{"compound": "Cd2TeSe", "space_group": "I-42d, #122", "system": "point defect In_Cd, in the growth limit that most favours this defect", "method": "r2SCAN+rVV10 with HSE06 band edges", "E_form (E_F at midgap) [eV]": -0.21}
{"compound": "Ca3MgTe4(110) slab", "space_group": "P4/mmm, #123", "system": "Ca3MgTe4 termination above Ca3MgTe4, from the bulk band edges", "method": "r2SCAN+rVV10", "CBM depth below vacuum [eV]": 2.9}
{"compound": "monoclinic HfO2", "space_group": "P21/c", "system": "C on O's site next to S on O's site", "method": "HSE", "remark": "a level of C_O–S_O may be missing", "E_b (positive means attraction) for (C_O–S_O)^{••} from C_O^{••} + S_O^{×} [eV]": 1.89, "E_b (positive means attraction) for (C_O–S_O)^{•} from C_O^{•} + S_O^{×} [eV]": 2.04, "E_b (positive means attraction) for (C_O–S_O)^{×} from C_O^{×} + S_O^{×} [eV]": 2.08, "E_b (positive means attraction) for (C_O–S_O)′′ from C_O′′ + S_O^{×} [eV]": 0.25}
{"compound": "BaZrO3", "space_group": "R-3c, #167", "system": "point defect Zr_i", "method": "DD-RSH-CAM", "ε(+4/+3) − E_v [eV]": 4.23, "E_c − ε(+4/+3) [eV]": 1.60, "ε(+3/+1) − E_v [eV]": 4.71, "E_c − ε(+3/+1) [eV]": 1.12, "ε(+1/0) − E_v [eV]": 4.98, "E_c − ε(+1/0) [eV]": 0.85}
{"compound": "DyCoIn5(100) slab", "space_group": "P4/mmm, #123", "system": "a half layer of In termination above DyCoIn2", "method": "r²SCAN", "workfunction [eV]": 4.2}
{"compound": "SrY2O4", "space_group": "Fd-3m, #227", "system": "point defect N_O, in the growth limit that most favours this defect", "method": "r2SCAN with HSE06 band edges", "E_form (E_F at midgap) [eV]": 1.83}
{"compound": "Ba6SnNb4O18(10-17) slab", "space_group": "R-3m, #166", "system": "a half layer of O termination above Sn, from the bulk band edges", "method": "r²SCAN", "ionization potential (IP) [eV]": 6.0}
{"compound": "GeS1−xSex (x = 0.896)", "space_group": "Pnma, #62", "system": "chemically disordered alloy", "method": "HSE", "band gap from the valence band maximum to the conduction band edge near k = (0, 0.36, 0) [eV]": 1.46, "band gap from the valence band maximum to the conduction band edge near k = (0, 0.38, 0.22) [eV]": 1.49, "band gap from the valence band maximum to the conduction band edge near k = (0, 0.48, 0.09) [eV]": 1.50}
{"compound": "In2TeO6", "space_group": "P321", "system": "Nd on In's site, site 3e at 0.37 0 0, in the growth that favours it most", "method": "r2SCAN with HSE06 band edges", "energy of formation for net charge 0 with the electron chemical potential at the VBM [eV]": 0.24}
{"compound": "monoclinic Bi4Ti3O12", "system": "point defect H_i, in the growth limit that most favours this defect", "method": "r2SCAN with HSE06 band edges", "remark": "further charges may be stable", "E_form (E_F at midgap) [eV]": 0.43}
{"compound": "Ga2GeO5", "space_group": "Cmcm, #63", "system": "point defect H_i, in the growth limit that most favours this defect", "method": "r2SCAN with HSE06 band edges", "energy of formation for net charge +1 with the electron chemical potential at the VBM [eV]": -2.32, "energy of formation for net charge -1 with the electron chemical potential at the VBM [eV]": 6.36}
{"compound": "CaLaAl3O7(100) slab", "space_group": "P2_1, #4", "system": "a half layer of La termination above Ca", "method": "r²SCAN", "occupied surface-state energy relative to the VBM [eV]": 0.28, "average surface stress (f_xx + f_yy)/2 (positive in tension) [N/m]": -2.0}